DFT results

Calculations on CsCuCoBr₅ (space group P-1, triclinic) with r²SCAN+U+rVV10 yield a volume per atom of 29 Å³/atom.
Calculations on Sc₄CSe₃ (space group I4/mmm, tetragonal) with r2SCAN meta-GGA yield a volume per atom of 19 Å³/atom.
With r²SCAN+rVV10, we obtain for C₈H₇IO₄ (space group Fdd2, orthorhombic) a volume per atom of 11 Å³/atom.
With r2SCAN meta-GGA, we obtain for MnFeCo₁₄ (space group Cmmm, orthorhombic) a volume per atom of 11 Å³/atom.
Calculations on Hf4Ir3Cu (space group Pmm2) with r2SCAN meta-GGA yield a volume per atom of 18 Å³/atom.
With r2SCAN meta-GGA, we obtain for Zr6OS (space group R-3) a volume per atom of 20 Å³/atom.
With r2SCAN meta-GGA, we obtain for Y4RuZn3 (space group P4/mmm) a volume per atom of 22 Å³/atom.
Calculations on Ta₂MnAl₃ (space group R-3m, rhombohedral) with r2SCAN meta-GGA yield a volume per atom of 15 Å³/atom.
With r2SCAN meta-GGA, we obtain for K2PaF6 (space group P-62m) a volume per atom of 16 Å³/atom.
Calculations on V₃PdPt₁₂ (space group P4/mmm, tetragonal) with r2SCAN meta-GGA yield a volume per atom of 15 Å³/atom.
Calculations on Zr₅Al₂Sn (space group I4/mcm, tetragonal) with r2SCAN meta-GGA yield a volume per atom of 21 Å³/atom.
Calculations on CsLuAgTe₃ (space group Cmcm, orthorhombic) with r²SCAN+rVV10 yield a volume per atom of 34 Å³/atom.
Calculations on Ti₃VGa₂ (space group P-3m1, trigonal) with r2SCAN meta-GGA yield a volume per atom of 16 Å³/atom.
Calculations on Zr2NiSi (space group P21/m) with r2SCAN meta-GGA yield a volume per atom of 17 Å³/atom.
Calculations on V₂MoCr (space group F-43m, cubic) with r2SCAN meta-GGA yield a volume per atom of 13 Å³/atom.
Calculations on K3AcU2O9 (space group P-3m1) with r2SCAN meta-GGA yield a volume per atom of 17 Å³/atom.